{"compound": "Pt₃RuGeSi₃", "space_group": "#6", "system": "external pressure of 16 GPa", "method": "PBEsol", "near-Fermi-level density of states (DOS, window half-width ≈ 0.2 eV) [states/eV per atom]": 0.215}